Simulation summary

Formula & Space group & Case & Functional & Strain perpendicular to the (001) plane [%] \\
\hline
Sr$_{2}$TiNbO$_{6}$ & I4/m & -1.5% (001) biaxial strain & DFT (PBEsol) & 1.024 \\
ScGaAlN$_{3}$ & I4mm & -3% (001) biaxial strain & DFT (PBEsol) & 3.031 \\
LiPN$_{2}$ & I-42d & -1% (001) biaxial strain & DFT (PBE) & 1.099 \\
ZnO & P4/mmm & +2.4% biaxial strain in the (001) plane & rVV10 & 0.318 \\
ordered Ge$_{0.2}$Si$_{0.8}$C & I-4m2 & +0.8% (001) biaxial strain & DFT (PBE) & -0.544 \\
NbNi$_{9}$Ga$_{2}$ & P4/mmm & -2% (001) biaxial strain & DFT (PBEsol) & 2.477 \\
YErV$_{2}$O$_{8}$ & I-4 & -1.5% (001) biaxial strain & DFT (PBEsol) & 1.433 \\
MnFeSe$_{2}$ & P-4m2 & -1.2% (001) biaxial strain & rev-vdW-DF2 & 0.990 \\
TiVO4 & I-4m2 & +1.5% biaxial strain in the (001) plane & DFT-LDA & -2.353 \\
SrPbTi$_{2}$O$_{6}$ & P4/mmm & -2% (001) biaxial strain & r2SCAN meta-GGA & 1.514 \\
Co2Ni3Si10 & I4/mmm & -4.5% biaxial strain in the (001) plane & DFT (PBEsol) & 5.772 \\
Co$_{3}$Cu$_{3}$Cd$_{2}$N$_{2}$ & P-4m2 & +0.8% (001) biaxial strain & DFT (PBE) & -0.776 \\
Zr$_{2}$Al & I4/mcm & -0.5% (001) biaxial strain & r2SCAN meta-GGA & 0.480 \\
Cu2WS4 & P-42m & -3% biaxial strain in the (001) plane & PBE+D3(BJ) & 1.823 \\
FeNiB$_{2}$ & I-4m2 & -1.2% (001) biaxial strain & DFT (PBE) & 1.056 \\
ordered AlAs$_{0.8}$Sb$_{0.2}$ & I-4m2 & +1% (001) biaxial strain & DFT (PBEsol) & -1.043 \\
In5AlN6 & P-4m2 & +1.5% biaxial strain in the (001) plane & r2SCAN meta-GGA & -2.007 \\
Mg$_{2}$ZnO$_{3}$ & I4/mmm & +1.5% (001) biaxial strain & DFT (PBEsol) & -1.125 \\
chalcopyrite CuInSe2 & I-42d & +2% biaxial strain in the (001) plane & DFT (PBEsol) & -2.692 \\
Ir$_{2}$Cu & I4/mcm & +1% (001) biaxial strain & DFT (PBEsol) & -0.980 \\
Mg$_{4}$CuO$_{5}$ & I4/mmm & -1% (001) biaxial strain & DFT (PBEsol) & 0.829 \\
WTiO4 & P-421m & +1.5% biaxial strain in the (001) plane & DFT (PBEsol) & -1.462 \\
ordered Cd$_{0.5}$Zn$_{0.5}$Se & P-4m2 & +1% (001) biaxial strain & r2SCAN meta-GGA & -1.335 \\
LaRuSi & P4/nmm & -4.5% (001) biaxial strain & DFT (PBEsol) & 5.058 \\